TiSi2 in Fddd, Ag migration by the vacancy mechanism, on Ti's site, paired with a vacancy of Ti, axes a < b < c by r2SCAN (remark: not checked against measurements) → solute-vacancy binding energy (positive if they attract) 0.45 eV
magnesium monoxide, carbon in an interstitial position (C_i) by r2SCAN (remark: the spin is unsure; a lower state may be missing) → unpaired electrons (charge +4) 0.0, unpaired electrons (charge +3) 1
a free-standing (10-10) film of 4 cation layers cut from wurtzite (P63mc) AlN, bare by r2SCAN on r2SCAN+rVV10 geometries (remark: not checked against measurements) → surface energy (mean of both faces) 2.44 J/m², energy relative to the bulk wurtzite (P63mc) phase 588.1 meV per cation, magnitude of the difference between its faces' vacuum levels 0.01 eV
hexagonal titanium monosulphide in P-6m2, r2SCAN-relaxed structure by LAK → ballistic conductance per area (across the (0001) plane) 0.0751 ×10¹⁵ S/m², ballistic conductance per area (across the (10-10) plane) 0.0784 ×10¹⁵ S/m², ballistic conductance per area (across the (11-20) plane) 0.0793 ×10¹⁵ S/m², ballistic conductance per area (across the (10-11) plane) 0.0828 ×10¹⁵ S/m²
amorphous Ta2N with one added La atom, initially placed in the largest voids and relaxed, averaged over sites by r2SCAN (remark: not checked against measurements; a learned potential made the glass; the glass settled further at some sites) → solution energy (against bulk La) 0.97 eV
TiN (100), bare, reaction [C6H13S]* + Ru(tmm)(CO)3 → [C6H13S]Ru(tmm)(CO)2* + CO (Ru(tmm)(CO)3 = tricarbonyl(trimethylenemethane)ruthenium) at a full inhibitor layer of hexanethiol (bound by HexSH → C6H13S* + ½ H2; 5.6 per nm²), 1.78 nm² supercell, gas pressure 10 Pa by transition-state theory on optB88-vdW//r2SCAN+rVV10 (remark: not checked against measurements; from a constrained structure, not a true saddle; its electronic state is in doubt; the final products' energy is unknown; with estimated vibrations) → log10 of the net rate per site in s⁻¹, ignoring competing reactions (150 °C) -79.5, log10 of the net rate per site in s⁻¹, ignoring competing reactions (250 °C) -64.8, log10 of the net rate per site in s⁻¹, ignoring competing reactions (350 °C) -54.7
ionizing collision of an electron with a free YCl3(C2H4) molecule producing YCl2(C2H4) + Cl⁺ + 2e by r2SCAN-D4//ωB97X-D3(BJ) (remark: not checked against measurements) → thermochemical threshold energy at 0 K 17.69 eV
bare InP(110), Cl atom (bonded to In of the surface) of the adsorbed product of the step HfCl4 → HfCl3* + Cl*, coverage 0.68 per nm² by PBEsol ΔSCF on r2SCAN+rVV10 geometries (remark: its lab check passed, but had no case like this; the product may have lower forms) → core-level Cl 2p3/2 binding energy (from the vacuum level of the adsorbate-free surface, calibrated to one measured line) 202.59 eV
perovskite SrTiO3 with 7 Ba for Sr in 8 formula units, one quasi-random cell, stress-free, space group R3m, pseudocubic axes a ≤ b ≤ c by PBEsol (remark: not checked against measurements; omits the quantum motion that keeps real SrTiO3 non-polar; includes local shifts around the defects) → mean polar displacement of Ti along a 0.096 Å, mean polar displacement of Ti along b 0.096 Å, mean polar displacement of Ti along c 0.096 Å
gas-phase reaction HfCpCl3 + Si(NH2)4 → Hf(NH2)CpCl2 + SiCl(NH2)3, second reactant: a molecular model of an amino group; surface modeled: silicon nitride by ωB97M-V//ωB97X-D3(BJ) (remark: not checked against measurements; the pair has a much lower bound form, so the molecule may stay on the site instead) → reaction enthalpy at 298 K 42.2 kJ/mol, Gibbs energy of reaction at 100 °C and 1 bar 36.1 kJ/mol, Gibbs energy of reaction at 200 °C and 1 bar 34.3 kJ/mol, Gibbs energy of reaction at 300 °C and 1 bar 32.4 kJ/mol, Gibbs energy of reaction at 400 °C and 1 bar 30.5 kJ/mol
fluorinated α-Al2O3(0001), with 15.3 bridging F per nm², etch step *AlF3 + HF(g) → *AlF3-F + H (on 1 O) (HF splitting its H-F bond), A_cell = 1.37 nm² by r2SCAN+rVV10 (remark: a surface atom is also pulled from its site; the reacting atom has left the lattice; charges from the smooth valence density) → total Bader charge of the atoms that came from the gas (with the products adsorbed) -0.16 e
surface reaction Al(CH3)BrCl* → Al(CH3)Cl* + Br* on the Al-terminated γ-TiAl(110) surface by RPBE//rev-vdW-DF2 → activation barrier from the adsorbed reactant 0.14 eV, energy of the transition state relative to the gas-phase reactant -0.83 eV
substrate-free film of 16 cation layers cut parallel to (11-20) from a wurtzite-type GaN crystal (P63mc), nothing adsorbed on either face by r2SCAN+rVV10 (remark: this method missed its lab check) → change from the bulk in the spacing between cation layers 1 and 2 (counted from the surface, mean of both faces) -16.0 %, change from the bulk in the spacing between cation layers 2 and 3 (counted from the surface, mean of both faces) 4.0 %, change from the bulk in the spacing between cation layers 3 and 4 (counted from the surface, mean of both faces) -1.3 %, change from the bulk in the spacing between cation layers 4 and 5 (counted from the surface, mean of both faces) 0.3 %, change from the bulk in the spacing between cation layers 5 and 6 (counted from the surface, mean of both faces) -0.2 %, change from the bulk in the spacing between cation layers 6 and 7 (counted from the surface, mean of both faces) -0.1 %
amorphous oxide with a metal composition of In:Ga:Zn = 1:1:4, Zn atom (bonded to 4 O; 2.51 Å from the defect) at interstitial H (charge -1; as H on metal; nearest metals Zn at 1.7 Å, In at 1.9 Å, Zn at 2.5 Å, In at 2.9 Å and Zn at 3.2 Å) by r2SCAN (remark: such values missed their lab check; a learned potential made the glass; usually not the lowest form at this charge) → quadrupole coupling C_Q of ⁶⁷Zn -17.1 MHz, field-gradient asymmetry η 0.22
gas-phase dissociative ionization e⁻ + BMe2(CH2tBu) → BMe(CH2tBu)⁺ + CH3 + 2 e⁻ by r2SCAN-D4//ωB97X-D3(BJ) (remark: not checked against measurements) → thermochemical threshold energy at 0 K 9.79 eV
the second transition state in the aqueous cleavage of the Si-O bond of SiH2(OH)-OSiH3 (a cluster model of hydrogen silsesquioxane) by acid hydrolysis with H3O⁺, 3 further explicit waters, etchant at 1 mol/L, associative path; at this point: Si-O breaks and H transfer by B3LYP-D4/C-PCM → Si-O distance (bond to the leaving group) 2.072 Å, magnitude of the imaginary frequency 548 cm-1
the reaction SiBr2Cl2* → SiBrCl2* + Br* on Si-terminated TaSi2(10-12) by harmonic transition-state theory on RPBE//rev-vdW-DF2 → log10 of the backward rate constant in s⁻¹ (300 °C, per site at unit coverages) 0.5, log10 of the reaction probability per collision from the gas (300 °C) -12.3
Ta(HBr)(NH)Br3 on N-terminated ε-TaN(10-11) by r2SCAN+rVV10//rev-vdW-DF2 (remark: the same calculation in rev-vdW-DF2 missed its lab check) → formation energy (against Ta(s), HBr(g), NH3(g) and H2(g)) -7.78 eV
epsilon1-tricopper germanide in Pmmn, cell chosen so that a < b by RPBE + Boltzmann transport (remark: the same calculation in r2SCAN missed its lab check) → phonon-limited resistivity at 373 K (along a) 9.85 μΩ cm, phonon-limited resistivity at 373 K (along b) 12.0 μΩ cm, phonon-limited resistivity at 373 K (along c) 15.1 μΩ cm, phonon-limited resistivity at 373 K (averaged over directions) 11.9 μΩ cm
dissociative electron capture by gaseous CFClBr2 to give CFClBr⁻ and atomic bromine by ωB97M-V//ωB97X-D3(BJ) (remark: not checked against measurements) → thermochemical threshold energy at 0 K 0.27 eV
cassiterite (tin(IV) oxide), carbon incorporated on the oxygen sublattice (C_O), charge -1, spin 1/2, about C2v symmetry, nucleus: O with 3 Sn at 2.03 to 2.10 Å, 3.0 Å from the atom with the most spin, mean of 4 alike by r2SCAN on HSE06 geometries → quadrupole coupling eQVzz/h of ¹⁷O 6.13 MHz, net spin on the atom (in its Voronoi cell) 0.016 electrons
EtCp adsorbed on Si-terminated CoSi2(111) by rev-vdW-DF2 → net Bader charge on the adsorbate -0.68 e, work function change on adsorption (one adsorbate per 1.12 nm²) -0.81 eV, highest harmonic wavenumber of the adsorbate 3121 cm-1
polar orthorhombic (Pca21) HfO2 with Al on 6.25% of the cation sites and compensating vacancies on 1.56% of the O sites, (001) film at +2% biaxial strain, one quasi-random Hf30Al2O63 cell, uniform polarization reversal with oxygen crossing the cation planes, through Pbcm by LDA (remark: not checked against measurements) → switching barrier 161.5 meV per formula unit, energy of the reversed state relative to the start, with the dopants left in place 11.8 meV per formula unit, spontaneous polarization (half the charge switched along c) 72.9 μC/cm²
Ir(111)-(2×2) with 0.25 ML of O in fcc sites, surface Ir atom (bonded to 9 Ir, and to C of the adsorbate; 1.2 Å below the adsorbate-free surface's top heavy atom) beside intact adsorbed aniline, adsorbed at an areal density of 0.98/nm² by r2SCAN+rVV10 (remark: a bond of the surface opens) → shortest bond length Ir-Ir 2.68 Å, longest bond length Ir-Ir 2.78 Å, bond length Ir-C (to the adsorbate) 2.13 Å
H at an interstitial site in amorphous In-Ga oxide (In:Ga = 1:1 at. ratio), site average by DD-PBE0 (remark: a learned potential made the glass; not checked against measurements; in r2SCAN it would probably ionise first at some sites) → lowest single-hop barrier (charge -1, H moves among the metals) 0.85 eV
I⁺ formation from YI⁺ by Y loss in the gas phase by ωB97M-V//ωB97X-D3(BJ) (remark: not checked against measurements; includes a large, rough spin-orbit shift; an atom's spin-orbit lowering may be too small) → dissociation energy at 0 K 7.40 eV
gaseous Ta(NtBu)(NEtMe), name: (tert-butylimido)(ethylmethylamido)tantalum by ωB97M-V//ωB97X-D3(BJ) → electronic energy of the triplet relative to the singlet 0.50 eV
bare RuAl(110), C atom (in C6H15O3Si; bonded to 2 H, O and C; one of 3 alike) of reacted Si(OEt)4 (split into C6H15O3Si (on Al and Ru) and C2H5O (on Al and Ru)), coverage 1.00 per nm² by PBEsol ΔSCF on r2SCAN+rVV10 geometries (remark: its lab check passed, but had no case like this; other products may be lower) → core-level C 1s binding energy (from the Fermi level, calibrated to one measured line) 286.59 eV
gas-phase reaction Al(C2H5)3 → Al(C2H5) + CH3CH2CH2CH3 by rev-vdW-DF2//PBE0-D3(BJ) (remark: not checked against measurements) → reaction enthalpy at 298 K 107.7 kJ/mol
gas-phase dissociative electron attachment e⁻ + NiCpF → NiCp + F⁻ by r2SCAN-D4//ωB97X-D3(BJ) (remark: not checked against measurements) → thermochemical threshold energy at 0 K 2.25 eV
wurtzite GaN co-doped with Zn (16.7% of cation sites) and Zr (16.7% of cation sites), (0001) film, +2% biaxial strain, one Ga32Zn8Zr8N48 SQS by r2SCAN (remark: not checked against measurements) → static permittivity perpendicular to c (at fixed strain) 11.98, static permittivity along c (at fixed strain) 16.53
disordered RuO2 layer on Ru(0001), with 3.8 OH per nm² (a model of ruthenium's native oxide), reaction MoOCl4 → MoOCl3* + Cl*, 1.57 nm² cell, gas at 10 Pa by transition-state theory on optB88-vdW//r2SCAN+rVV10 (remark: r2SCAN+rVV10 missed its lab check on sticking probabilities; a lower path may exist; a structure isn't fully relaxed; includes a rearrangement of the surface; its electronic state is in doubt; one patch of a glass that a learned potential made; the product can fall back, so it assumes a further step that takes 1 s; with estimated vibrations) → log10 of the net rate per site in s⁻¹, ignoring competing reactions (150 °C) -3.4, log10 of the net rate per site in s⁻¹, ignoring competing reactions (250 °C) -2.8, log10 of the net rate per site in s⁻¹, ignoring competing reactions (350 °C) -2.4, log10 of the net rate per site in s⁻¹, ignoring competing reactions (450 °C) -2.4